With rev-vdW-DF2, we obtain for the reaction N2H4* → NH2NH* + H* on Mo(110) precovered with 1.7 (CH3)3CN per nm² (1.75 nm² cell) (remark: this method missed its lab check on clean surfaces' barriers; the clean surface's cell may differ in width) a transition-state energy relative to that on the clean surface, both referenced to the gas phase of 0.03 eV.
With HSE06+D3(BJ)//r2SCAN+rVV10, we obtain for a 4-atom Ti cluster on single-layer hexagonal BN (lowest form found, unreacted with the surface) (remark: the same calculation in r2SCAN+rVV10 missed its lab check) an energy released per atom when isolated adatoms aggregate into the cluster (positive if exothermic) of 1.41 eV, an Eb = (E_slab + n E_atom − E_cluster/slab)/n of 2.08 eV and an E_2 + E_2 − EN (adsorbed clusters, N the total number of atoms) of 3.67 eV.
With HSE06, we obtain for interstitial H in a stack of monoclinic HfO2(010) between Mo(110) electrodes with 5.6 more O per nm² (1.6 Å from the electrode's outer plane at interface 1, 9.4×10¹³ per cm²) (remark: one site in one model; only its sign was checked against measurements) a ΔΦB,n (> 0 when the effective work function increases) of 0.17 eV.
With binary-encounter-Bethe (BEB) theory on Hartree-Fock orbitals with an ωB97M-V threshold, we obtain for gaseous SbBr3 (name: antimony tribromide) (remark: not checked against measurements) a total electron-impact ionization cross section at 70 eV of 15.6 Å², a total electron-impact ionization cross section at 100 eV of 14.5 Å², a total electron-impact ionization cross section at 200 eV of 10.7 Å², a total electron-impact ionization cross section at 500 eV of 5.94 Å² and a total electron-impact ionization cross section at 1000 eV of 3.51 Å².
With r2SCAN+rVV10, we obtain for a stack of MoS2, WS2 and WS2 (bottom to top) in AbA BcB CbC stacking (sites lettered from the bottom, anions in capitals, strained to a common lattice) (remark: not checked against measurements) a layer-resolved CBM weight (layer 2, numbered bottom to top) of 0.00 % and a layer-resolved CBM weight (layer 3, numbered bottom to top) of 0.00 %.
With RPBE ΔSCF on r2SCAN+rVV10 geometries, we obtain for an S atom (bonded to 3 Ru of the surface) of reacted COS (split into CO (on Ru) and S (on Ru)) on Ru(0001) with one hcp-bound O atom per four top-layer Ru atoms (2×2 periodicity) (coverage 0.99 per nm²) (remark: its lab check passed, but had no case like this; other products may be lower) an EB(S 2p3/2) (EF = 0, calibrated to one experimental line) of 161.50 eV.
Calculations on tris(acetylacetonato)ruthenium adsorbed on a full inhibitor layer of bis(dimethylamino)dimethylsilane (bound by SiMe2(NMe2)2 + H* → SiC4H12N* + C2H7N; 2.1 per nm²), less one molecule per cell, on non-crystalline SiO₂ with 4.1 surface OH groups per square nanometer (1.45 nm² cell) with r2SCAN+rVV10 (remark: not checked against measurements; one patch of a glass that a learned potential made; the reference layer relaxed to a lower form; the slab has a lower form) yield an E_ads of the molecule (negative = bound) of -1.21 eV.
Calculations on interstitial Mo in rutile SnO₂ with r2SCAN with HSE06 band edges (remark: a lower state may be missing; less sure for a partly filled d or f shell; an unsure finite-size correction; the host's gap may be too narrow; the guest may have taken a host atom's site) yield a (6+/5+) transition level above the valence band of 0.52 eV and a (6+/5+) transition level below the conduction band of 2.33 eV.
Calculations on the gas-phase electron-impact dissociative ionization MoCl(CO)₃ + e⁻ → Cl⁺ + Mo(CO)₃ + 2e⁻ with r2SCAN-D4//ωB97X-D3(BJ) (remark: not checked against measurements) yield an Eth (thermochemical, 0 K) of 16.69 eV.
With scalar-relativistic r2SCAN, we obtain for a two-atom system of uncharged S and Xe in free space (lowest electronic state found, relative to the separate atoms) (remark: not checked against measurements) a two-body interaction energy at 2 Å separation of 2.171 eV, a two-body interaction energy at 2.2 Å separation of 0.873 eV, a two-body interaction energy at 2.4 Å separation of 0.594 eV, a two-body interaction energy at 2.6 Å separation of 0.580 eV, a two-body interaction energy at 2.8 Å separation of 0.241 eV and a two-body interaction energy at 3 Å separation of 0.080 eV.
With scalar-relativistic r2SCAN, we obtain for a two-atom system of uncharged Ca and Zn in free space (lowest electronic state found, positive if the Zn end is positive) an electric dipole moment at an internuclear distance of 1.1 Å of -6.74 D, an electric dipole moment at an internuclear distance of 1.2 Å of -6.93 D, an electric dipole moment at an internuclear distance of 1.3 Å of -7.03 D, an electric dipole moment at an internuclear distance of 1.4 Å of -7.12 D, an electric dipole moment at an internuclear distance of 1.5 Å of -7.21 D and an electric dipole moment at an internuclear distance of 1.6 Å of -7.33 D.
Calculations on the gas-phase reaction NHNH → H2 + N2 with PBE0-D3(BJ) (remark: not checked against measurements) yield a molar enthalpy of reaction at 298 K of -167.3 kJ mol⁻¹ and a ΔrS at 298 K, 1 bar of 104 J/(mol K).
Calculations on a 60°-aligned WSe₂ (bottom)/MoSe₂ (top) heterobilayer with stacking order AbA-BaB (sites lettered from the bottom, anions in capitals, strained to a common lattice, doped by two symmetric gates, carriers at 300 K, atoms held fixed, steps are vacuum above minus below, each extrapolated to the plane midway between the outermost atoms) with rev-vdW-DF2 with spin-orbit coupling (remark: the same calculation in r2SCAN+rVV10 missed its lab check) yield a potential jump when doped with 3×10¹³ e⁻/cm² of -90.6 mV.
Calculations on the reaction NH3* + F* → NH2* + HF* on Rh(211) with harmonic transition-state theory on optB88-vdW//rev-vdW-DF2 (remark: the same calculation in rev-vdW-DF2 missed its lab check on barriers) yield a log10 of the backward rate constant in site⁻¹ s⁻¹ at 300 °C and unit coverages of 8.5.
With PBE0-D3(BJ)//ωB97X-D3(BJ), we obtain for the gas-phase dissociative electron attachment e⁻ + BMe2(NMe3) → BMe(NMe3) + CH3⁻ (remark: not checked against measurements) an Eth (thermochemical, 0 K) of 3.94 eV.
With PBEsol ΔSCF on r2SCAN+rVV10 geometries, we obtain for a surface Al atom (bonded to 6 Ru and 3 Al, and to N of the adsorbate; level with the adsorbate-free surface's top heavy atom) beside adsorbed atomic N on clean RuAl(110) (coverage 1.00 per nm²) (remark: its lab check passed, but had no case like this; its calibration, in a metal, may not carry over) an EB(Al 2p3/2) (EF = 0, calibrated to one experimental line) of 72.25 eV.